zinc(II) oxide (P63mc), zinc vacancy at a perfect basal screw dislocation, Burgers vector 1/3⟨11-20⟩, line along ⟨11-20⟩, core structure: shuffle set, in the middle of a six-membered ring, one defect per 12.9 Å of line / HSE06 on r²SCAN geometries (remark: the same calculation in r2SCAN missed its lab check in Si) / Eb to the dislocation (q = -2, Eb > 0 attractive) 1.00 eV / Eb to the dislocation (q = 0, Eb > 0 attractive) 1.22 eV / Eb to the dislocation (q = -1, Eb > 0 attractive) 1.04 eV
silicon carbide (P63mc), F substituting for C at the C core of an intrinsic (vacancy-type) Frank partial, polytype 4H, Burgers vector b = 1/4[0001], line sense ⟨11-20⟩, fault lying in (0001), best core structure located, defects 12.3 Å apart along the core / HSE06 on r²SCAN geometries (remark: the same calculation in r2SCAN missed its lab check in Si) / Eb to the dislocation (q = +1, Eb > 0 attractive) 4.05 eV / Eb to the dislocation (q = 0, Eb > 0 attractive) 5.29 eV
silicon (Fd-3m), interstitial gold atom at a 90° Shockley partial dislocation, Burgers vector 1/6⟨112⟩, line along ⟨110⟩, glide plane (111), core structure: glide set, with the double-period reconstruction, one defect per 15.4 Å of line / dielectric-dependent r²SCAN hybrid on r²SCAN geometries (remark: the same calculation in r2SCAN missed its lab check) / Eb to the dislocation (q = +1, Eb > 0 attractive) 1.44 eV
GaAs (F-43m), O on As's site at the Ga core of the perfect 60° dislocation, Burgers vector 1/2⟨110⟩, line along ⟨110⟩, glide plane (111), core structure: glide set, with a 5/7 ring and a single period, one defect per 16.0 Å of line / HSE06 on r²SCAN geometries (remark: the same calculation in r2SCAN missed its lab check in Si; includes the potential of a charged line, which depends on the cell) / binding energy to the dislocation (positive = attractive) at a Fermi level 0.17 eV above the VBM 1.01 eV / binding energy to the dislocation (positive = attractive) at a Fermi level 1.08 eV above the VBM 2.10 eV
indium(III) phosphide (F-43m), Sb substituting for P at the P core of a 30° Shockley partial, Burgers vector 1/6⟨112⟩, line along ⟨110⟩, glide plane (111), core structure: glide set, with its core atoms paired along the line, one defect per 16.7 Å of line / HSE06 on r²SCAN geometries (remark: the same calculation in r2SCAN missed its lab check in Si) / binding energy to the dislocation (positive = attractive) at a Fermi level 0.55 eV above the VBM 0.27 eV / binding energy to the dislocation (positive = attractive) at a Fermi level 1.29 eV above the VBM 0.31 eV
gallium(III) phosphide (F-43m), Li interstitial at the perfect screw dislocation, Burgers vector 1/2⟨110⟩, line along ⟨110⟩, core structure: glide set, reconstructed with a double period, one defect per 15.4 Å of line / dielectric-dependent r²SCAN hybrid on r²SCAN geometries (remark: the same calculation in r2SCAN missed its lab check in Si) / binding energy to the dislocation (positive = attractive) for a mid-gap Fermi level, charge state -1 at the core and +1 in the bulk 0.80 eV
aluminum nitride (P63mc), O_i at a pure-edge threading dislocation with b = 1/3⟨11-20⟩, Burgers vector 1/3⟨11-20⟩, line along [0001], glide plane (1-100), core structure: 4 ring, one defect per 10.0 Å of line / HSE06 on r²SCAN geometries (remark: the same calculation in r2SCAN missed its lab check in Si; the clean core has a lower form, which was corrected for; the core shifts or is rebuilt, so it depends on the defects' spacing) / binding energy to the dislocation (positive = attractive) for a mid-gap Fermi level, charge state -1 at the core and 0 in the bulk 4.78 eV
tantalum metal (Im-3m), Ta-site Mo impurity at the screw dislocation (b = 1/2⟨111⟩), 1/2⟨111⟩ dislocation, line along ⟨111⟩, one defect every 8.5 Å along the dislocation / GGA-PBEsol (remark: the same calculation in r2SCAN missed its lab check; only the best place tried, as it's hardly bound or is repelled) / Eb to the dislocation, positive if attractive 0.00 eV
gallium antimonide (F-43m), Cu_i at the Ga-terminated core of the 30° Shockley partial, Burgers vector 1/6⟨112⟩, line along ⟨110⟩, glide plane (111), core structure: glide set, with its core atoms paired along the line, one defect per 17.3 Å of line / HSE06 on r²SCAN geometries (remark: the same calculation in r2SCAN missed its lab check in Si; includes the potential of a charged line, which depends on the cell; an electronic state is unsure) / binding energy to the dislocation (positive = attractive) at a Fermi level 0.1 eV above the VBM 0.46 eV / binding energy to the dislocation (positive = attractive) at a Fermi level 0.69 eV above the VBM 0.57 eV
Ge (Fd-3m), Ti on Ge's site at the 90° Shockley partial, Burgers vector 1/6⟨112⟩, line along ⟨110⟩, glide plane (111), core structure: glide set, with the single-period reconstruction, one defect per 16.1 Å of line / r²SCAN (remark: this method missed its lab check in Si; the clean core has a lower form, which was corrected for) / binding energy to the dislocation (positive = attractive) at a Fermi level 0.02 eV above the VBM 1.18 eV / binding energy to the dislocation (positive = attractive) at a Fermi level 0.25 eV above the VBM 1.28 eV
gallium(III) nitride (P63mc), substitutional F on the N site at a pure-screw threading dislocation (b = c), Burgers vector b = [0001], ξ ∥ [0001], most stable core structure found, defect spacing of 10.4 Å along the dislocation line / HSE06 on r²SCAN geometries (remark: the same calculation in r2SCAN missed its lab check in Si) / Eb to the dislocation (q = +2, Eb > 0 attractive) 2.34 eV / Eb to the dislocation (q = 0, Eb > 0 attractive) 4.34 eV